Simulation summary

Calculations on La replacing Ag at the coherent twin interface with (111) twin plane in elemental silver (Ag) in Fm-3m, #225 with PBEsol on rescaled r2SCAN geometries (VASP) (remark: not checked against measurements) yield a segregation energy at the site closest to the fault plane (negative = bound) of -0.020 eV and a minimum segregation energy among sites near the fault, negative if attractive of -0.030 eV. With r2SCAN+rVV10 on rescaled r2SCAN geometries, we obtain for the V_O–I complex in iridium dioxide (IrO2) in P42/mnm, #136 (I next to 4 Ir and 6 O, including the vacancy's formation, I taken from HI with release of H2, removed O referred to the pure element) (remark: not checked against measurements) a solution energy E_sol excluding zero-point energy of 7.44 eV and a solution energy including r2SCAN zero-point energy of 7.48 eV. Calculations on the reaction Si-O + HBr → Si-Br + H-O of one molecule with one Si-O bond in Si4O5N2 glass (mean over 3 typical bonds) with r2SCAN on r2SCAN+rVV10 geometries (remark: barely checked against measurements; a learned potential made the glass; probably about 0.2 eV too low, to judge by coupled cluster on molecules; at some sites the attacked bond doesn't fully break) yield a transition-state energy relative to the gas-phase molecule and pristine glass of 2.61 eV and an Ea (from the molecule's lowest state next to the bond) of 0.83 eV. With r2SCAN+rVV10, we obtain for the band of the bend of SiH bonded to two Si and Sn (the lower in wavenumber of 2 such; one mode per cell) at the reacting site before the step H* + H* → H2(g) (at neighbouring atoms of two dimers in one row (Si-H and Sn-H)) on (2×1) phase of H-covered Si(001) (2.4 nm² cell) (remark: not checked against measurements) an out-of-plane IR intensity per cell of 0.1 km/mol. Calculations on (Ca, Hf)-codoped w-Al0.67Sc0.33N with Ca on 8.33% and Hf on 8.33% of cation sites (stress-free, one quasi-random Al24Sc16Hf4Ca4N48 cell, lowest unconstrained path found for polarization reversal in 48 formula units) with PBEsol (remark: not checked against measurements) yield an energy barrier for polarization reversal of 20.3 meV per formula unit. With rev-vdW-DF2, we obtain for dissociation of adsorbed Si3H8 into adsorbed SiH3SiH2SiH2 and adsorbed H on Ni-terminated δ-Ni2Si(100), axes ordered b < a < c, at a CO precoverage of 5.7 nm⁻² (1.05 nm² cell) (remark: this method missed its lab check on clean surfaces' barriers; the layer rearranges into a higher form than its reference, and a lower one may exist) an Ea,rev (from separately adsorbed products) of 0.42 eV, a TS energy vs. gas-phase reactant of -1.39 eV and a difference in gas-referenced transition-state energy between the covered and clean surfaces (covered − clean) of 2.09 eV. With B3LYP-D4/C-PCM, we obtain for INT2 for cleavage of the Si-Si bond of the silicon model cluster Si(SiH3)F2-SiH3 by HF2⁻ in aqueous solution (6 further explicit waters, etchant at 1 mol/L, associative path; at this point: adduct) a Si-Si bond distance (bond to the leaving group) of 2.426 Å. Calculations on ZnSe (F-43m) with Li replacing 3.12% of the Zn atoms (6.9×10²⁰ cm⁻³) (periodic array of neutral dopants, at the undoped r2SCAN lattice, no spin-orbit coupling) with HSE06 on r2SCAN geometries (remark: not checked against measurements) yield a hole Fermi energy Ev − EF of the undoped host at equal hole density in the rigid-band approximation of 0.147 eV and a rigid-band DOS at EF of the host at the same p-type carrier concentration of 7.1e+21 per eV per cm³. Calculations on the reaction cod* → cyclo[CCH2CH2CHCHCH2CH2CH]* + H* on Al/Cu-terminated θ-CuAl2(101) (cod: 1,5-cyclooctadiene) with harmonic transition-state theory on optB88-vdW//rev-vdW-DF2 (remark: the same calculation in rev-vdW-DF2 missed its lab check on barriers) yield a log10 k_fwd (s⁻¹) at 200 °C of 1.2, a log10 k_fwd (s⁻¹) at 300 °C of 3.0, a log10 k_fwd (s⁻¹) at 400 °C of 4.3, a 300 °C reverse rate constant per site at unit coverages, log10(k/s⁻¹) of 2.4 and a log10 of the reactive sticking probability at 300 °C of -7.0. Calculations on the reaction MeOH → OMe* + H* (dissociative adsorption) on bare (110) face of rutile TiO2 (1.15 nm² cell) with r2SCAN+rVV10 (remark: sensitive to the slab's thickness) yield a transition-state Bader charge of the reacting Ti atom of 2.37 e and a transition-state Bader charge of the reacting H atom of 0.63 e. Calculations on the reaction Ni(Cp)* + H* → Ni* + CpH* on Al-terminated Ni2Al3(10-11) with rev-vdW-DF2 (remark: this method puts whole depositions too far uphill) yield a ΔEr (each adsorbed species calculated separately) of 0.84 eV. With ωB97M-V/SMD//B3LYP-D4, we obtain for silicon–carbon bond cleavage by H3PO4 under aqueous conditions for SiC or SiCO modeled as the cluster Si(OH)F2-CH2SiH3 (3 further explicit waters, etchant at 1 mol/L, associative path) (remark: this method missed its lab check) an electronic complexation energy (reactant complex minus separated reactants) of -45.1 kJ mol⁻¹, a TS1 electronic energy relative to the free reactants (Si-O bond forms) of -22.0 kJ mol⁻¹, a relative electronic energy of the adduct intermediate (separated reactants set to zero) of -36.5 kJ mol⁻¹, an electronic energy at the second saddle point (breaking Si···C bond, 2 transfers of H) with the separated reactants taken as zero of 96.2 kJ mol⁻¹ and a product complex (PC) electronic energy relative to infinitely separated reactants of -103.7 kJ mol⁻¹. Calculations on a defect pair of substitutional Cl on the Te site and substitutional In on the Cd site in cadmium(II) telluride (CdTe) (charge 0, C3v symmetry, local vibrational mode: the only one, 2-fold degenerate) with r²SCAN (remark: may lie within the host's longitudinal optical band) yield a fractional contribution of the defect's chlorine atom to the kinetic energy of the mode of 0.21, a normalized kinetic energy distribution (KED) weight of the Te atom contributing most to the mode out of 3 nearby of 0.11, a normalized kinetic energy distribution (KED) weight of the Te atom contributing 2nd most to the mode out of 3 nearby of 0.10, a modal KE fraction (nearby Te, 3rd highest value of 3) of 0.10, a largest single-atom fractional contribution to the mode kinetic energy among the 3 Cd neighbors 2.75 Å away from the Cl of the defect of 0.10 and a 2nd highest kinetic energy distribution (KED) fraction among the 3 cadmium atoms 2.75 Å from the defect's chlorine of 0.10. Calculations on an O atom (neighbours Ga at 1.89 Å (which has 4 O), Ga at 1.96 Å (4 O), Ga at 1.98 Å (4 O), Zn at 2.19 Å (4 O); 3.83 Å from the defect) at an O vacancy (charge +2; the missing O was bonded to 3 Ga; nearest metals Ga at 2.4 Å, Ga at 2.8 Å, Ga at 2.9 Å, Ga at 3.2 Å and Ga at 3.3 Å) in amorphous mixed oxide of indium, gallium and zinc in the atomic proportions 1:4:1 (1 eV broadening, energy scale calibrated to ZnO's measured peak) with LAK with a full core hole on r2SCAN geometries (remark: such values missed their lab check; a learned potential made the glass; includes a lasting rearrangement of the glass) yield an E_onset (O K-edge, σ = 0.25 Mb) of 533.27 eV, an intensity-weighted mean energy of the O K-edge absorption (528–548 eV) of 538.41 eV, an O K-edge NEXAFS peak position (1st of 2) of 534.9 eV and an absorption peak position E_peak at the O K edge (peak 2 of 2) of 538.0 eV. With r2SCAN+rVV10//rev-vdW-DF2, we obtain for loss of the cyclic CH2CHCHCHCHCH ligand from adsorbed Ir(cyclo-CH2CHCHCHCHCH) to the Ir(100) surface, leaving Ir* (remark: this method puts whole depositions too far uphill) a ΔEr (each adsorbed species calculated separately) of -0.69 eV. With HSE06, we obtain for a defect pair of substitutional Si on the Al site and substitutional Zr on the Al site in aluminium nitride (AlN) (charge +1, spin 1/2, about C1 symmetry, nucleus: Al with 4 N at 1.86 to 1.95 Å, 3.27 Å from the atom with the most spin) (remark: the isotropic part lacks core polarization) a smallest-magnitude principal value of the ²⁷Al hyperfine tensor of 11.0 MHz, an aluminum-27 A-tensor principal value ranked second by magnitude of 11.8 MHz and a ²⁷Al principal hyperfine constant Aii (largest in magnitude) of 15.7 MHz. With rev-vdW-DF2, we obtain for a 5-layer stack of MoSe2 in AbA CaC AbA BcB CaC stacking (sites lettered from the bottom, anions in capitals) (remark: not checked against measurements; sensitive to the choice of valence shells) an interlayer distance between the facing atomic planes of layers 1 and 2 from the bottom of 3.156 Å, an interlayer distance between the facing atomic planes of layers 2 and 3 from the bottom of 3.156 Å, an interlayer distance between the facing atomic planes of layers 3 and 4 from the bottom of 3.155 Å and an interlayer distance between the facing atomic planes of layers 4 and 5 from the bottom of 3.155 Å. With PBEsol, we obtain for Ta self-diffusion along the Σ3 (112)[1-10] symmetric tilt grain boundary in bcc Ta (remark: the same calculation in r2SCAN missed its lab check) a total activation energy for diffusion along [1-10] of 3.48 eV, a total activation energy for diffusion along [11-1] of 3.15 eV and a minimum activation energy over directions, referenced to bulk diffusion of -0.69 eV. With optB86b-vdW on r2SCAN geometries, we obtain for Ca on Al's site in ScAl in Pm-3m (rich limits set by the pure elements or spontaneous vacancies, ignoring other compounds) (remark: not checked against measurements) a solution energy of Ca under Sc-rich conditions, relative to bulk Ca of 1.08 eV and a solution energy of Ca under Al-rich conditions, relative to bulk Ca of 2.03 eV. Calculations on the atomic O adsorbate on the Pd(111) slab (the most weakly bound atom of an adsorbed layer of 10.1 O atoms/nm² (6 per cell), with the others left on the surface, most stable site) with rev-vdW-DF2 yield a Δr_max of the host atoms (due to all O in the cell) of 0.08 Å and an O-induced host strain energy (supercell total for all O atoms) of 0.17 eV. With r2SCAN ΔSCF, we obtain for a Ga atom (neighbours O at 1.85, 1.85 and 1.89 Å; H at 1.65 Å; nearest metal In at 3.33 Å; 1.65 Å from the defect) at an O vacancy with one H 3.7 Å away (charge -1; as H on metal; the missing O was bonded to 2 In and 1 Ga; the metals nearest to the vacant site are In at 2.0 Å, In at 2.0 Å, In at 3.4 Å, In at 3.4 Å and In at 3.5 Å) in amorphous In-Ga oxide (In:Ga = 3:1) (remark: not checked against measurements; a learned potential made the glass; metals trap two of the electrons, and in HSE06 such forms are almost never as stable as charge +1; without the cell's charged background, about 0.2 eV higher per unit of positive charge) a gallium 2p core-level binding energy minus its mean value in the film without defects of -0.01 eV. With ωB97M-V/SMD//B3LYP-D4, we obtain for aqueous Si-Br hydrolysis on post-halogen-etch Si (Si(SiH3)3-Br cluster) with H3O⁺ as the acid (4 further explicit waters, etchant at 1 mol/L, associative path) (remark: this method missed its lab check; probably too high, as the hydronium must stay beside the bond) a relative Gibbs energy of the pre-reactive complex (25 °C, separated reactants as zero) of 31.0 kJ mol⁻¹, a free energy of the adduct intermediate relative to the isolated reactants at 25 °C of 35.5 kJ mol⁻¹ and a G(product complex) − G(separated reactants) at 25 °C of 46.4 kJ mol⁻¹. Calculations on a Zn atom (neighbours O at 1.95, 2.11 and 2.23 Å; H at 1.73 Å; nearest metal Zn at 2.67 Å; 1.66 Å from the defect) at an O vacancy with one H 2.3 Å away (charge -1; as H on metal; the missing O was bonded to 1 Ga and 3 Zn; the metals nearest to the vacant site are Ga at 1.5 Å, Zn at 1.7 Å, Zn at 1.7 Å, Zn at 2.6 Å and In at 3.4 Å) in amorphous mixed oxide of indium, gallium and zinc in the atomic proportions 1:3:6 with LAK ΔSCF on r2SCAN geometries (remark: not checked against measurements; a learned potential made the glass; metals trap two of the electrons, and in HSE06 such forms are almost never as stable as charge +1; without the cell's charged background, about 0.2 eV higher per unit of positive charge) yield a zinc 2p core-level binding energy minus its mean value in the film without defects of 0.18 eV. With r²SCAN, we obtain for P on Si's site next to interstitial H in ZrSiO4 in I41/amd (charge -2) a net atomic charge from Bader analysis for one Zr atom 3.3 Å from the center of the defect of 2.71 e, a net atomic charge from Bader analysis for one O atom 3.4 Å from the center of the defect of -1.47 e, a net atomic charge from Bader analysis for one Zr atom 4.1 Å from the center of the defect of 2.68 e and a net atomic charge from Bader analysis for one O atom 4.7 Å from the center of the defect of -1.44 e.